DFT results

Zr2SnS5Se (P3m1, No. 156), at 2 GPa | LDA | calculated minimum direct energy gap: 0.978 eV